First-principles data

the P6₃mc phase of ZnO with 1.39% of its zinc atoms replaced by vanadium (5.9×10²⁰ cm⁻³) (periodically repeated neutral dopants, lattice constants fixed at the undoped r2SCAN values, no SOC) was studied in r2SCAN (remark: not checked against measurements; one dopant per cell can't show mixed charge states), where its number of free electrons per dopant equals 1.
Within r²SCAN-D4/SMD//B3LYP-D4, F⁻ attack on the Si-N bond of SiF2-NH in the SiF2NH(SiH2NH)3 ring, a silicon nitride cluster model, in water (associative pathway, 3 additional explicit waters, etchant concentration 1 mol/L) (remark: this method missed its lab check; ωB97M-V's Si-N barriers are far below those from measured etch rates) is found to have a Gibbs energy barrier at 25 °C (largest rise from the reactants or any minimum reached first, even off the path) of 62.8 kJ/mol and a log10 of the Eyring rate per bond in s⁻¹ (25 °C, 1 mol/L of etchant) of 1.8.
Within HSE06-D3(BJ)//r²SCAN+rVV10, the etch step (*O)SiF3 + FNO(g) → *ONO + SiF4(g) (FNO breaking the last Si-O back bond; once the site has reacted with 1 HF) on α-quartz SiO2(0001) with 9.7 geminal silanols per nm² (1.44 nm² cell) is found to have a calculated gap of the thin slab with its surface states (before the step) of 7.45 eV, a highest occupied level of the slab (before the step, relative to vacuum) of -9.12 eV, a lowest unoccupied level of the slab (before the step, relative to vacuum) of -1.67 eV, a calculated gap of the thin slab with its surface states (after the step, with any gaseous product gone) of 5.03 eV, a highest occupied level of the slab (after the step, with any gaseous product gone, relative to vacuum) of -8.66 eV and a lowest unoccupied level of the slab (after the step, with any gaseous product gone, relative to vacuum) of -3.62 eV.
polar o-HfO2 with 12.5% of the cations replaced by Gd and 3.12% of the O sites left vacant as compensation (lattice-matched to the polar phase's (001) plane under -2% biaxial strain, own minimum-energy orientation, cation disorder from a single Hf28Gd4O62 SQS) was studied in HSE06 on r²SCAN+rVV10 geometries (remark: not checked against measurements; 4f levels left out), where its highest filled level relative to the polar Pca21 film's (aligned at the anions) equals -0.11 eV and its lowest empty level relative to the polar Pca21 film's (aligned at the anions) equals -0.18 eV.
gaseous InCl2(NiPr2) (name: dichloro(diisopropylamido)indium) was studied in G0W0@ωB97X-D3(BJ)//ωB97X-D3(BJ) (remark: not checked against measurements), where its binding energy of occupied level 8 (counted from the highest, with levels of like energy grouped) equals 12.3 eV, its binding energy of occupied level 9 (counted from the highest, with levels of like energy grouped) equals 12.4 eV, its binding energy of occupied level 10 (counted from the highest, with levels of like energy grouped) equals 12.9 eV, its binding energy of occupied level 11 (counted from the highest, with levels of like energy grouped) equals 13.3 eV, its binding energy of occupied level 12 (counted from the highest, with levels of like energy grouped) equals 14.0 eV and its binding energy of occupied level 13 (counted from the highest, with levels of like energy grouped) equals 14.4 eV.
Within rev-vdW-DF2, Zr(C2H5)Cl3/D0_23-ZrAl3(110) (Al-terminated) is found to have a C-C bond length within the adsorbate of 1.54 Å and a longest Zr-Cl bond length within the adsorbate of 2.56 Å.
The B-B pair (B_N–B_N) in h-boron nitride (at the measured lattice, charge +1, spin 1/2, about Cs symmetry, nucleus: N with 3 B at 1.40 to 1.42 Å, 2.51 Å from the atom with the most spin) was studied in HSE06, where its net p spin on the atom (in its PAW sphere) equals 0.058 electrons.
Within r2SCAN, an O atom (bonded to 1 In and 2 Ga; to 2 In and 2 Ga without the defect; 2.60 Å from the defect) at an O vacancy holding two H (charge +2; as one H on metal and a hydroxyl; the missing O was bonded to 1 In, 2 Ga and 1 Zn; nearest metals Ga at 1.7 Å, Zn at 2.0 Å, In at 2.2 Å, Ga at 2.9 Å and In at 3.8 Å) in a-InGaZnO (In:Ga:Zn = 2:1:1) (remark: such values missed their lab check; a learned potential made the glass) is found to have a quadrupole coupling C_Q of ¹⁷O of -4.37 MHz and a field-gradient asymmetry η of 0.74.
Within r2SCAN, an O atom (bonded to 3 Ga; 3.23 Å from the defect) at an O vacancy holding one H (charge -1; as H on metal; the missing O was bonded to 3 Ga; nearest metals Ga at 1.4 Å, Ga at 1.9 Å, Ga at 2.0 Å, Ga at 3.2 Å and Ga at 3.5 Å) in amorphous In-Ga mixed oxide with a molar In-to-Ga ratio of 1:5 (remark: not checked against measurements; a learned potential made the glass; metals trap two of the electrons, and in HSE06 such forms are almost never as stable as charge +1; without the cell's charged background, about 0.2 eV higher per unit of positive charge; with the core hole its sign may differ) is found to have an initial-state O 1s binding-energy shift (relative to its element's mean in the defect-free film) of 0.24 eV and an initial-state O 1s binding-energy shift (relative to the same atom without the defect) of 0.01 eV.
substitutional N on the O site near the a-SiO2/a-InGaZnO4 interface, model 2 (1.5 Å into the a-InGaZnO4 from interface 1) was studied in HSE06 (remark: one site in one model; the glass itself may hold the carrier; the defect moves or rebonds away from this site; an unsure charge correction; this method missed its lab check), where its transition level above valence band of amorphous InGaZnO4 (+4/0) equals 1.94 eV.
Within RPBE//r²SCAN+rVV10, the reaction GaCl3(g) + NH2* → NH(GaCl2)* + HCl(g) (exchange with a surface group; the two bonds swap partners) at a surface Ga atom on otherwise clean GaN(10-10) (a neighbouring N bears H, 1.32 nm² cell) (remark: not checked against measurements; other bonds change too; the saddle covers only part of the step) is found to have an overall barrier (largest rise from any state to a later one, desorption included) of 2.53 eV.
Within HISS, interstitial-type O defect near the boundary of non-crystalline Al2O3 on non-crystalline InGaZn4O7 (4.4 Å into the amorphous Al2O3 from interface 1, bonded to 3 Al at charge +2, bonded to 4 Al at charge -2, Fermi level at the VBM of amorphous InGaZn4O7, against O2 molecules) (remark: one site in one model; includes a wider rearrangement of the stack; the defect moves or rebonds away from this site; not converged with the cell's size; its depth differs with its charge; not checked against measurements) is found to have a formation energy (charge +2) of -1.30 eV.
the reaction Ti(C6H6)2* → Ti(C6H6)* + C6H6* on Si-terminated C54-TiSi2(111) precovered with 8.8 Si per nm² (1.82 nm² cell) was studied in rev-vdW-DF2 (remark: the search may have missed a lower arrangement of the layer; DFT didn't follow the whole path), where its Ti-C distance in the transition state (breaking bond) equals 3.63 Å, its magnitude of the transition state's imaginary frequency (rigid slab) equals 80 cm-1, its net Bader charge on the adsorbate in the transition state equals 0.92 e and its zero-point correction to the forward barrier equals -0.06 eV.
the aqueous cleavage of the Ge-O bond of GeCl(OH)2-OGeH3 (a cluster model of GeO2) by H3PO4 (3 further explicit waters, etchant at 1 mol/L, associative path) was studied in ωB97M-V/SMD//B3LYP-D4 (remark: this method missed its lab check), where its Gibbs energy of the first intermediate relative to the separated reactants (adduct, 25 °C) equals 5.6 kJ/mol.
Within RPBE on rescaled r²SCAN geometries, a free-standing 2 nm diameter [110] nanowire of MoSi2 [I4/mmm] (106 atoms per repeat, as Mo36Si70, 300 K, current along the wire) (remark: not checked against measurements; functionals differ widely on its moments; its moments gain little, and may vanish with more k-points; the k-mesh may miscount a channel) is found to have a ballistic conductance of 8.85 G₀, a ballistic conductance per cross-sectional area of 0.215 ×10¹⁵ S/m², a ratio to the bulk's ballistic conductance per area of 1.86, a ratio to the bulk's conductivity (at the same constant relaxation time) of 0.932 and a share of the ballistic conductance in the majority spin channel of 52 %.
Within CCSD(T)//ωB97X-D3(BJ), the gas-phase dissociative ionization e⁻ + GeMe3(OSiH3) → GeMe3 + SiH3O⁺ (rearranged) + 2 e⁻ (remark: not checked against measurements) is found to have a thermochemical threshold energy at 0 K of 11.11 eV.